First-principles data

CuGaSnS4 (#82) was studied in r²SCAN, where its ΔHf equals -0.59 eV atom⁻¹.